compound; space group; case; functional; remark; result
Y3PSb2; I4/mmm; -; PET-OMAD-S (machine-learned potential); -; compression modulus 69 GPa
MgInCl3; Pm-3m; Cl_In× center, relative to the pure elements, supercell of 40 atoms; rev-vdW-DF2; doubtful: it includes the strain energy of another functional's geometry; E_f 3.34 eV